We ran HSE06 on KYMnWO6 [P21, #4] and found that its calculated minimum vertical gap between the valence and conduction bands is 3.48 eV and its calculated band gap with SOC is 3.30 eV.